| formula | symmetry | case | functional | bulk modulus K [GPa] |
|---|---|---|---|---|
| Al2TaB6 | P6/mmm | non-spin-polarized | DFT-PBE | 210 |